{"formula": "ordered Ge₀.₂₅Si₀.₇₅O₂", "sg": "Cmmm", "xc": "r2SCAN", "ΘD (elastic) [K]": 1063}